formula & symmetry & case & method & log10 of Na's tracer diffusion coefficient (or its upper limit) at 1200 K with 2% of its sites empty, in dynamics under a universal potential [cm²/s] & log10 of Na's ionic conductivity (or its upper limit) at 1200 K with 2% of its sites empty, in dynamics under a universal potential [S/cm] & activation energy of Na's diffusion with 2% of its sites empty, in dynamics under a universal potential [eV] \\
\hline
NaO2Tb & No. 141 & element: Na, temperature: 1200, vacancies: 2 & PET-OMat, by classical dynamics & -7.62 & -2.99 & 0.87 \\